Calculated properties

* amorphous HfO2 with 6.7 OH/nm², inhibitor layer of p-toluidine (bound by toluidine + OH* → C7H8N* + H2O), 1.19 nm² supercell, coverage of 0.8 molecules/nm²: r²SCAN+rVV10 (remark: one patch of a glass that a learned potential made) mean d_N-Hf at the adsorbate-surface interface 2.11 angstrom, mean Bader charge summed over the atoms of a molecule's largest adsorbed fragment -0.65 e, change in the cell's dipole moment from the uninhibited surface (positive if its positive end points outward) 0.00 e Å